Computed values

r²SCAN+SOC run on tetragonal AgCuZn₂ in I4̄m2, (100) surface, 5.6 Å thick finished: surface energy per unit area = 1.24 J m-2
optPBE-vdW run on TlCu₃Se₂, (100) film, t ≈ 14 Å, outermost Se atoms replaced with Te finished: near-Fermi-level density of states (DOS, window half-width ≈ 0.2 eV) = 0.223 states/eV per atom
r²SCAN+D3(BJ) run on trigonal TaPt₂S₃Se₃ in P3m1 finished: near-Fermi-level density of states (DOS, window half-width ≈ 0.4 eV) = 0.230 states/eV per atom
DFT (r2SCAN) run on Ba4Sn3SiGe4 in P1 finished: ρ_calc = 5.513 g/cm³, ⟨dNN⟩ = 2.865 Å, length of lattice vector a = 5.500 Å, b = 7.606 Å, c-axis lattice parameter = 8.813 Å, mean interatomic distance between silicon and its 3 nearest neighbouring atoms = 2.665 Å
r²SCAN+rVV10 run on hexagonal Sr₂NiCu in P6₃/mmc, (101̄0) surface, 7.2 Å thick (remark: doubtful) finished: near-Fermi-level density of states (DOS, window half-width ≈ 0.2 eV) = 0.732 states/eV per atom
r²SCAN+D3(BJ) run on monoclinic SbAsSe in C2/m finished: volume per atom = 26.5 Å3/atom
hybrid DFT (HSE06) run on monoclinic Sc₆InS₄ in P2₁/m, neutral Sc self-interstitial, relative to the pure elements, supercell of 44 atoms (remark: doubtful: it includes the strain energy of another functional's geometry) finished: ΔEf = 3.93 eV
SevenNet-0 (machine-learned potential) run on Mg2AgGaS4 in I-42m (remark: without LO-TO splitting) finished: highest optical phonon frequency at Γ = 313 cm-1
hybrid DFT (HSE06) run on rhombohedral ordered Mg₀.₄Cd₀.₆Se₀.₂Te₀.₈ in R3m, (112̄0) surface, 4.5 Å thick finished: surface energy per unit area = 0.23 J m-2
rVV10 run on rhombohedral YBr₃ in R3̄, sheet, 3 monolayers finished: cleavage energy Ecl = 0.23 J m-2
DFT (r2SCAN) run on tetragonal AgAl₃As₂Se₂ in P4̄m2, I replacing Se, sublattice concentration 1/8 finished: length of lattice vector a = 4.036 Å, c-axis lattice parameter = 11.94 Å, average distance from the dopant site to its 4 nearest neighbors = 2.941 Å, relative change in volume per atom = 2.163 %
HISS run on HfSnSSe₃, neutral Se vacancy (site 2 of 3) in a sheet, 24-atom supercell finished: theoretical largest gap near EF = 1.681 eV, theoretical ε(lowest unoccupied) − ε(highest occupied) = 1.681 eV
DFT-LDA run on Li₂CuSn₂, (001) film, t ≈ 10 Å, outermost Li atoms replaced with In finished: theoretical bandgap energy = 0.00 eV
TASK run on ordered Hf₀.₅Zr₀.₅SnS₄, (100) film, t ≈ 12 Å, outermost S atoms replaced with Te finished: ionisation energy = 5.42 eV
DFT (PBEsol) run on trigonal La₃In₂Ga in P3̄m1, (101̄0) surface, 18.8 Å thick finished: near-Fermi-level density of states (DOS, window half-width ≈ 0.2 eV) = 0.655 states/eV per atom
PBEsol+DMFT run on cubic MoAl₁₂ in Im3̄ finished: maximum long-time d-shell magnetic moment in the paramagnetic phase = 0.000 μB, maximum short-time (τ = 0) d-shell moment = 1.693 μB